Formula	Space group	Case	Functional	Remark	Log10 of the vacancies per host atom needed to trap half of the Br (100 °C)	Log10 of the vacancies per host atom needed to trap half of the Br (400 °C)	Log10 of the vacancies per host atom needed to trap half of the Br (800 °C)
RhAl	Pm-3m, cubic	Br at a vacancy trap on the Al sublattice	PBEsol on rescaled r²SCAN geometries	not checked against measurements; the small cell strains the interstitial, raising its energy	-80.9	-44.8	-28.1